First-principles data

When the reaction Cu(CO)* + Br* → Cu vacancy + CuBr(CO)(g) at a top Cu atom (originally bonded to 3 Br) on CuBr(110) slab (1.78 nm² slab cell) is calculated with ωB97M-V//r2SCAN+rVV10 (remark: not checked against measurements; the whole slab distorted, so it may not be the real surface), the desorption energy (E_des) of the etch product is 1.94 eV. When the reaction Ga(C2H5)* + 2 F* → Ga vacancy + GaF2(C2H5)(g) at a top Ga atom (originally bonded to 6 F) on GaF3 (01-12) facet at its site of sixfold coordination (2.01 nm² slab cell) is calculated with HSE06-D3(BJ)//r2SCAN+rVV10 (remark: not checked against measurements; a state may be metastable), the desorption energy (E_des) of the etch product is 3.91 eV. We ran rev-vdW-DF2//r2SCAN+rVV10 on the reaction CuCl(CO)* + H* (on O) → Cu vacancy holding 1 H + CuCl(CO)(g) at a top Cu atom (originally bonded to 1 O) on bare Cu2O(111) (1.24 nm² cell) (remark: not checked against measurements; a state may be metastable; its electronic state is in doubt) and found that its desorption energy (E_des) of the etch product is 1.84 eV. We ran r2SCAN+rVV10 on the reaction Zr(N2H4)2* + 4 F* → Zr vacancy + ZrF4(N2H4)2(g) at a top Zr atom (originally bonded to 6 F; already out on the surface, 6.4 Å from its lattice site) on F-terminated m-ZrO2(-111) (18.0 F nm⁻²) (on a reconstructed surface, cell area 1.33 nm²) (remark: not checked against measurements; includes a rearrangement of the surface; the surface has many rebuilt forms, and lower ones may exist; the surface is metastable, as it has a lower form) and found that its desorption energy (E_des) of the etch product is 3.85 eV.